Formula  Space group  System  Theory  Remark  Result
KTlSeS  Ima2  +2.25% uniaxial strain along [010]  DFT (PBEsol)  doubtful  average ε_∞ 6.854; n_∞ (orientational average) 2.618
tetragonal Cu2O4Sc  I4_1/a  -  vdW-DF2  -  net magnetic moment μ 0.0 Bohr magnetons per atom
orthorhombic AlGa2P3  Pmm2  -  HSE06 hybrid DFT  -  calculated E_g^dir 2.285 eV
tetragonal NiRuTa2  P4/mmm  -  BEEF-vdW  -  minimum optical phonon frequency ω_min at the Γ point (imaginary modes negative) 94.42 cm^-1